Calculated properties

The neutral V_Al defect in Al2TiCl8 [#15] (pure-element reservoirs, 44-atom supercell) was studied in rVV10, where its defect formation enthalpy ΔHf equals 0.69 eV.

Within SCAN+rVV10, the neutral V_Au defect (next to 1 Au, 4 Cu, 4 Sb and 1 Sn) in SnCu2Au2Sb [#107] (pure-element reservoirs, 30-atom supercell) (remark: doubtful: it includes the strain energy of another functional's geometry) is found to have a defect formation enthalpy ΔHf of 1.06 eV.

Within r2SCAN, a neutral H interstitial in Nb6Mo5Mn [Immm] (24-atom cell, from the pure elements) is found to have a defect formation enthalpy ΔHf of -0.19 eV.

Within LDA, the neutral V_Zr defect (13-fold site) in Zr3Te2 [#139] (25-atom supercell, Zr-rich conditions) (remark: doubtful: it includes the strain energy of another functional's geometry) is found to have a defect formation enthalpy ΔHf of 2.75 eV.

The neutral As_S defect (next to 2 As and 1 In) in a sheet of InAsS3 (pure-element reservoirs, 20-atom supercell) was studied in SevenNet-0 (machine-learned potential), where its defect formation enthalpy ΔHf equals 0.69 eV.

Within BLYP, a neutral He interstitial in NiCu3 [C2/m] (32-atom cell, Cu-rich) (remark: doubtful: it includes the strain energy of another functional's geometry) is found to have a defect formation enthalpy ΔHf of 4.71 eV.

Within PBEsol, the neutral V_As defect (next to 3 Al and 1 Ga) in AlGaIn2As4 [#160] (pure-element reservoirs, 32-atom supercell) is found to have a defect formation enthalpy ΔHf of 3.46 eV.

Within r2SCAN+D4, a neutral P-on-Ga antisite (site 4 of 4) in InGa4P4As [R3m] (30-atom cell, from the pure elements) is found to have a defect formation enthalpy ΔHf of 3.08 eV.

The neutral V_Zn defect (site 1 of 5) in Zn12Ag3Ti [#123] (pure-element reservoirs, 32-atom supercell) was studied in r2SCAN+SOC (remark: doubtful: it includes the strain energy of another functional's geometry), where its defect formation enthalpy ΔHf equals 1.59 eV.

A neutral Mo vacancy (site 4 of 4) in Mo4S7Te [P3m1] (36-atom cell, from the pure elements) was studied in LDA (remark: doubtful: it includes the strain energy of another functional's geometry), where its defect formation enthalpy ΔHf equals 3.81 eV.

Within PBEsol, a neutral Al vacancy (site 1 of 2) in defect chalcopyrite CdAl2S4 [I-4] (35-atom cell, from the pure elements) is found to have a defect formation enthalpy ΔHf of 5.65 eV.

The neutral V_Se defect (site 2 of 10) in MoNb2Ta2Se10 [#160] (pure-element reservoirs, 45-atom supercell) was studied in r2SCAN+D3(BJ)-ATM (remark: doubtful: it includes the strain energy of another functional's geometry), where its defect formation enthalpy ΔHf equals 2.48 eV.

A neutral Al vacancy (site 2 of 2) in Sc5Al3N8 [P4mm] (32-atom cell, from the pure elements) was studied in PBEsol (remark: doubtful), where its defect formation enthalpy ΔHf equals 7.47 eV.

Within r2SCAN, the neutral V_Pt defect in InZnPt2Sr [#119] (pure-element reservoirs, 25-atom supercell) is found to have a defect formation enthalpy ΔHf of 1.73 eV.

Within PET-OMAD-S (machine-learned potential), a neutral C interstitial in CuIn4 [C2/m] (30-atom cell, In-rich) is found to have a defect formation enthalpy ΔHf of 2.85 eV.

The neutral Sn_Mg defect (site 1 of 2) in SnPbMg2Se4 [#25] (pure-element reservoirs, 32-atom supercell) was studied in r2SCAN, where its defect formation enthalpy ΔHf equals 2.08 eV.

The neutral S_Te defect in SnVS3Te [#156] (pure-element reservoirs, 24-atom supercell) was studied in LDA (remark: doubtful: it includes the strain energy of another functional's geometry), where its defect formation enthalpy ΔHf equals -0.77 eV.

Within PET-OMat-S (machine-learned potential), the neutral H_i defect in SnCd2Pb2Se5 [#12] (pure-element reservoirs, 30-atom supercell) is found to have a defect formation enthalpy ΔHf of 0.88 eV.

The neutral V_Sb defect in BaLiSb [#194] (pure-element reservoirs, 24-atom supercell) was studied in GAM (remark: doubtful), where its defect formation enthalpy ΔHf equals 2.68 eV.

Within PBEsol, the neutral As_Ga defect (site 1 of 3) in Al2Ga3InAs6 [#6] (pure-element reservoirs, 48-atom supercell) is found to have a defect formation enthalpy ΔHf of 1.81 eV.

Within vdW-DF3-opt2, a neutral Sc vacancy (13-fold site) in Sc3Rh2Ag [P4/mmm] (24-atom cell, from the pure elements) (remark: doubtful: it includes the strain energy of another functional's geometry) is found to have a defect formation enthalpy ΔHf of 2.59 eV.

A neutral Br vacancy (1-fold site) in NbOBr3 [P-421m] (40-atom cell, from the pure elements) was studied in PET-OMat-S+D3(BJ) (machine-learned potential), where its defect formation enthalpy ΔHf equals 2.04 eV.

The neutral V_O defect in Zr2O [#164] (27-atom supercell, O-rich conditions) was studied in PBEsol, where its defect formation enthalpy ΔHf equals 5.25 eV.

Within MS-B86bl, the neutral Vac_N defect in V2TiN [#129] (pure-element reservoirs, 32-atom supercell) (remark: doubtful: it includes the strain energy of another functional's geometry) is found to have a defect formation enthalpy ΔHf of 3.26 eV.

Within PET-OMat-S (machine-learned potential), the neutral Ti_Co defect in Al2CoTi2 [#107] (pure-element reservoirs, 25-atom supercell) is found to have a defect formation enthalpy ΔHf of 1.62 eV.

The neutral Pt_Ta defect (site 1 of 2) in PtTa [#51] (24-atom supercell, Ta-rich conditions) was studied in r2SCAN+SOC (remark: doubtful: it includes the strain energy of another functional's geometry), where its defect formation enthalpy ΔHf equals 1.94 eV.

Within rVV10, the neutral Se_Sn defect in SnYSe2O [#129] (pure-element reservoirs, 30-atom supercell) is found to have a defect formation enthalpy ΔHf of 1.36 eV.

The neutral Mo_Ti defect in Mo2TaTi [#99] (pure-element reservoirs, 32-atom supercell) was studied in HSE06 (remark: doubtful: it includes the strain energy of another functional's geometry), where its defect formation enthalpy ΔHf equals -0.46 eV.

Within SevenNet-0 (machine-learned potential), a neutral H interstitial in CsRbCdHgSb2 [P3m1] (24-atom cell, from the pure elements) is found to have a defect formation enthalpy ΔHf of 0.10 eV.

The neutral V_O defect (next to 4 Cd) in ZnCdO2 [#115] (pure-element reservoirs, 32-atom supercell) was studied in PBEsol, where its defect formation enthalpy ΔHf equals 2.23 eV.

Within LDA, a neutral O interstitial in BiSbSe3 [Pmn21] (40-atom cell, from the pure elements) (remark: doubtful: it includes the strain energy of another functional's geometry) is found to have a defect formation enthalpy ΔHf of -1.19 eV.

Within PBEsol, the neutral V_Ta defect in Zn4Pd5Ta [#123] (pure-element reservoirs, 40-atom supercell) is found to have a defect formation enthalpy ΔHf of 2.13 eV.